{"formula": "Ir1 Rb1 S2", "sg": "No. 166", "xc": "HSE", "theoretical Eg^dir [eV]": 2.48}
{"formula": "Ca3 N2", "sg": "No. 167", "experimental value": "Ca3 N2 (α, anti-bixbyite, Ia-3): band gap = 1.55 eV", "xc": "r²SCAN", "theoretical Eg^dir [eV]": 1.39}
{"formula": "Ba1 Ge2 K2 O12 Te2", "sg": "No. 147", "xc": "HSE06+D3", "theoretical Eg^dir [eV]": 5.30, "density ρ [g cm⁻³]": 4.92, "decomposition energy (negative if stable) [meV/atom]": 74}
{"formula": "F1 K1 O2 Se1", "sg": "No. 11", "xc": "HSE", "theoretical Eg^dir [eV]": 4.80}
{"formula": "Bi1 Cs1 F6", "sg": "No. 148", "xc": "HSE", "theoretical Eg^dir [eV]": 5.53}
{"formula": "Al3 Sb3 Se2 Zn2", "sg": "No. 5", "xc": "HSE", "theoretical Eg^dir [eV]": 1.95, "density ρ [g cm⁻³]": 4.55, "decomposition energy (negative if stable) [meV/atom]": 35}
{"formula": "BaGaGeH", "sg": "P3m1", "xc": "HSE", "theoretical Eg^dir [eV]": 0.87}
{"formula": "Y2Po3O9", "sg": "C2", "xc": "HSE", "theoretical Eg^dir [eV]": 3.31}
{"formula": "KIO2F2", "sg": "Pca21", "xc": "HSE", "theoretical Eg^dir [eV]": 4.82}
{"formula": "Br1 O1 Sb1", "sg": "No. 11", "xc": "HSE", "theoretical Eg^dir [eV]": 2.61}
{"formula": "ZnAl3ZrN5", "sg": "R3m", "xc": "HSE", "theoretical Eg^dir [eV]": 3.19}
{"formula": "B2 Mg1 O4", "sg": "No. 14", "xc": "HSE", "theoretical Eg^dir [eV]": 8.15}